Simulation summary

a-SiO2 with a surface OH coverage of 4.1 per nm², H2O adsorbed on a full inhibitor layer of (dimethylamino)trimethylsilane (bound by SiMe3(NMe2) + H* → SiC3H9* + C2H7N; 2.8 per nm²), at a gas pressure of 10 Pa, in a 1.45 nm² simulation cell by transition-state theory on r²SCAN+rVV10 (remark: this method missed its lab check on layers' densities and losses; one patch of a glass that a learned potential made; the slab has a lower form) -> log10 of the equilibrium fractional coverage of the molecular (non-dissociated) precursor state at 250 °C, ignoring its reactions -6.1
water-solvated [Ge(HO2)2(OH)2(H2O)] complex, trigonal bipyramidal, singlet, ligand bound by 2 O, protonated at O ×2; ligand, in any protonation state: peroxide by B3LYP-D4/C-PCM with no outer waters -> highest vibrational wavenumber in the harmonic approximation 3790 cm-1
an isolated pair of neutral Ga and Y atoms, lowest electronic state found, relative to the separate atoms by scalar-relativistic Hartree-Fock (remark: not checked against measurements) -> interaction energy ΔE_int at 2.2 Å 1.227 eV, interaction energy ΔE_int at 2.4 Å 0.102 eV
amorphous InZnO_x (In/Zn = 5/1), In atom (bonded to 5 O and 1 H; to 5 O without the defect; 2.10 Å from the defect) at interstitial H (charge -1; as H on metal; nearest metals In at 1.9 Å, In at 1.9 Å, In at 2.1 Å, In at 3.0 Å and In at 3.2 Å) by HSE06 on r²SCAN geometries (remark: such values missed their lab check, which had only other elements; a learned potential made the glass; usually not the lowest form at this charge) -> nuclear quadrupole interaction constant C_Q(¹¹⁵In) 191 MHz